Simulation summary

| formula | space group | case | theory | remark | vacuum work function [eV] |
|---|---|---|---|---|---|
| Sr2PdAg | P21/m | (010) surface, 9.2 Å film | HISS | - | 2.64 |
| MgNi5 | - | (010)-oriented slab, ~11 Å thick | r²SCAN | doubtful | 4.66 |
| Hf2FeIn | #123 | (110) surface, 10.7-Å-thick slab | WC | - | 3.83 |
| Ta4Ru | I4/m | (100) surface, 7.2 Å film | r2SCAN+D3(BJ) | - | 3.87 |
| MnBSi | #11 | (010) surface, 5.7-Å-thick slab | mBEEF | doubtful | 4.82 |
| Ti2ZrMoSe8 | C2/m | sheet, 2 layers | r²SCAN | - | 5.59 |
| Ag7Cu2 | #12 | (100) surface, 8.6-Å-thick slab | BEEF-vdW | - | 4.47 |
| YNiSiN | #129 | (100) surface, 5.4-Å-thick slab | mBEEF | - | 3.54 |
| TiAl3N4 | #139 | (100) surface, 8.2-Å-thick slab | PBEsol | - | 2.33 |
| Ti4FeZn | #123 | (110) surface, 10.4-Å-thick slab | PBEsol | - | 4.17 |
| AgCu2Al2 | #127 | (101) surface, 10.3-Å-thick slab | r²SCAN | - | 4.61 |
| VMo2B2 | #127 | (101) surface, 6.9-Å-thick slab | r2SCAN+SOC | - | 3.91 |
| Sc4WRu5 | #123 | (110) surface, 8.9-Å-thick slab | HSE06 | - | 4.12 |
| LaRuIn | P-62m | (10-10) surface, 19.3 Å film | HISS | - | 2.60 |
| NbPd8 | - | (100) film, about 8 Å thick ({110} on the underlying cubic axes) | PBEsol | - | 4.87 |
| Ni5Ge | Cmme | (110) surface, 6.0 Å film | AM05 | - | 4.81 |
| Y6GeTe3Se2 | #12 | (010) surface, 12.4-Å-thick slab | HSE12s | - | 2.73 |
| TiIr2 | #65 | (100) surface, 7.7-Å-thick slab | vdW-DF | - | 4.19 |
| LaZrSi | #129 | (100) surface, 8.5-Å-thick slab | PBEsol | - | 2.99 |
| Y2RhAl4Ge2 | #139 | (100) surface, 8.3-Å-thick slab | PBEsol | - | 4.06 |
| La6RuSn2 | #189 | (10-10) surface, 14.5-Å-thick slab | PBEsol | - | 2.59 |
| B2 ScZn | #221 | (110) surface, 11.7-Å-thick slab | r²SCAN | - | 3.93 |
| GeSbTe3 | - | sheet | r²SCAN | doubtful | 5.01 |
| W3MoC4 | #187 | (11-20) surface, 7.2-Å-thick slab | PBEsol | - | 4.63 |